RbTaOBr$_4$ in No. 5 was studied in DD-RSH-CAM, where its theoretical band gap equals 4.42 eV.